First-principles data

* clean (111) facet of Cu, Si(NCO)4 adsorbed, surface cell area 0.88 nm²: r²SCAN+rVV10 d(N_ads–Cu_surf), shortest 3.08 Å, Bader net charge of the adsorbate -0.10 e